First-principles data

According to HSE06, the (010) surface plane of orthorhombic ordered Sn0.5Si0.5O2 (No. 65) (d_slab = 6.4 Å) has a calculated band-gap energy of 3.24 eV. According to LDA, O substituting for N (site 1 of 4) in HfSi2N4 (Cc) (1 in 16) has a calculated largest Eg near the Fermi energy of 1.586 eV and a calculated electronic gap between occupied and empty levels of 0.000 eV.